Computed values

We ran r2SCAN+rVV10 on rescaled PBEsol geometries on the manganese impurity atom on the (110) facet of W (space group Im-3m) (surface: vicinal (5 4 -1) (no reconstruction), step-edge direction: [1-11], terrace width: 11.6 Å, coverage: 1 Mn per 8.2 Å of step, Mn site: terrace adatom) (remark: relaxed with another moment than this method's) and found that its magnetic moment of Mn is 3.9 μB.